{"compound": "monoclinic HfO2", "space_group": "P21/c", "system": "F on O's site next to interstitial F, charge -1, spin 1/2, on the O site with 3 Hf at a mean 2.08 Å, about C1 symmetry, nucleus: Hf with 7 O at 2.07 to 2.30 Å, 3.27 Å from the atom with the most spin", "method": "r²SCAN on HSE06 geometries", "remark": "hardly checked against measurements for such a metal; the orbital term is left out, and may be large; the isotropic part lacks core polarization", "¹⁷⁷Hf isotropic hyperfine parameter a_iso [MHz]": -21.8, "dipolar ¹⁷⁷Hf hyperfine coupling constant T (A∥ = a_iso + 2T) [MHz]": 4.18}